Computed values

Within r2SCAN meta-GGA, orthorhombic Ga4AlP4As (space group #44) ((010)-plane biaxial strain: -0.8%) is found to have a maximum first-shell Ga–neighbour separation r_max of 2.421 angstrom and a strain perpendicular to the (010) plane of 0.438 %.

Rh3Pd3Zn3InGa2 (space group Cmm2) (at 8 GPa) was studied in r2SCAN meta-GGA, where its maximum first-shell Ga–neighbour separation r_max equals 3.068 angstrom and its volume change equals -4.065 %.